DFT results

Compound  Space group  Theory  Theoretical band-gap energy [eV]
BaPoO3  Pna21  HSE  2.27